First-principles data

calcium copper silicide (Ca3Cu4Si2) (space group C2/m), (010) surface, d_slab = 6.0 Å by DFT-HSE06 => average DOS within approximately ±0.2 eV of the Fermi level 0.513 states/eV per atom
C14 TaV2(10-10) surface, d_slab = 8.7 Å by DFT-PBEsol => average DOS within approximately ±0.2 eV of the Fermi level 1.188 states/eV per atom
Cu5GaAl2 (space group I4/mmm), (100) surface, 4.2 Å film by DFT-PBEsol => average DOS within approximately ±0.2 eV of the Fermi level 0.341 states/eV per atom
ordered Hf0.5Zr0.5Ga(110) surface (space group I4_1md), d_slab = 5.4 Å by TM => average DOS within approximately ±0.2 eV of the Fermi level 0.788 states/eV per atom
scandium palladium silicide (ScPdSi), thin film exposing the (11-20) face, ~11 Å thick, indexed on the ordered crystal's axes by vdW-DF3-opt1 => average DOS within approximately ±0.2 eV of the Fermi level 0.535 states/eV per atom
titanium gold gallium carbide (Ti4AuGaC2) (space group P-6m2), (11-20) surface, d_slab = 7.6 Å by DFT-HSE06 => average DOS within approximately ±0.2 eV of the Fermi level 0.407 states/eV per atom
1T-CrTe2 by DFT (LDA) => average DOS within approximately ±0.2 eV of the Fermi level 0.545 states/eV per atom, ⟨v_F⟩ 4.837 10⁵ m/s, degree of spin polarisation around E_F 53.07 %, largest atomic spin magnetic moment 2.447 Bohr magnetons
intermetallic Zr4RhGa(100) surface (space group I422), d_slab = 6.6 Å by DFT-r2SCAN => average DOS within approximately ±0.2 eV of the Fermi level 0.817 states/eV per atom